First-principles data

r²SCAN+rVV10 run on pristine Ru(0001), reaction C3H8ClSi* + H2 → SiMe3Cl + H* at a full inhibitor layer of chlorotrimethylsilane (bound by SiMe3Cl → SiC3H8Cl* + ½ H2; 1.9 per nm²), 1.57 nm² surface unit cell (remark: this method missed its lab check on layers' densities and losses; some of the layer's molecules broke further as it was packed; the reference surface relaxed to a lower form; the surface rearranged as it relaxed) finished: E(separated products) − E(separated reactants) = -0.02 eV, E(separated products) − E(separated reactants), with the surface annealed = -0.45 eV